Calculated properties

DFT-PBEsol predicts that TaGdSi (P4/nmm) has an average transport spin polarization P (phonon scattering only) of 8 %, a largest phonon-limited transport spin polarisation along any direction of 72 %, an unsigned mean current spin polarisation with phonon scattering alone of 8 % and an electrical resistivity due to phonon scattering at room temperature along the least resistive direction of 14.11 uOhm cm.
r2SCAN+rVV10, averaged at 300 K gives sodium yttrium molybdate (I-4) an avg. m_h* of 3.30 m0.
In the lab, Mg2SiO4 (Pnma) shows a band gap of 8.7 eV (forsterite, 300 K, normal-incidence specular reflectance). DFT-HSE06 gives olivine magnesium orthosilicate a calculated minimum direct band gap of 6.70 eV.
DFT-PBEsol gives ZnAl5O8 (F-43m) a calculated VBM–CBM gap of 0.00 eV.
DFT-r2SCAN gives LaY3Sc4O12 (Pm) a density ρ of 5.15 g/cm3, a formation energy with respect to competing phases of 20 meV/atom and an E_coh of 7.16 eV atom⁻¹.
DFT-HSE06 predicts that GaAgTeSe (I212121) has a calculated minimum direct band gap of 1.28 eV.
In experiments on Sc2W3O12 (Pbcn), the formation enthalpy is -4657 kJ/mol. DFT-HSE06 predicts that orthorhombic scandium tungstate has an E_f of -2.67 eV atom⁻¹.
DFT-r2SCAN predicts that Al2Cu4Ti3 (P-3m1) (remark: the magnetic order is undecided) has a magnetic moment of 0.00 μB/atom.
r2SCAN+rVV10 gives the (100) surface of Mg2SnS4 (Pnma) an E_surf of 0.58 J/m^2.
DFT-r2SCAN predicts that Ni21Ge2B6 (Fm-3m) has a density ρ of 8.59 g/cm3, a formation energy with respect to competing phases of -5 meV/atom, an E_coh of 5.16 eV atom⁻¹ and a density of states at the Fermi energy of 0.56 per eV per atom.
full matrix elements in PBEsol, on HSE06's bands predicts that ilmenite LN has a full-matrix-element hole mobility of 9 cm²/(V s).
DFT-r2SCAN predicts that the (111) surface plane of ZrSr6O8 (Fm-3m) has an E_surf of 1.23 J/m^2.
DFT-r2SCAN gives Ga4ZnMn5 (P4/mmm) a shear modulus μ of 58 GPa and an E-modulus of 144 GPa.
DFT-r2SCAN predicts that HgCu2SiSe2S2 (C2) has a K_0 of 73 GPa.
DFT-r2SCAN gives the (112) surface plane of AlNiTa4 (P4/mcc) (treated as non-magnetic) an E_surf of 2.71 J/m^2.
r2SCAN, from the Fermi surface predicts that rock-salt hafnium monocarbide (Fm-3m) has a ⟨ω_p⟩ of 3.70 eV.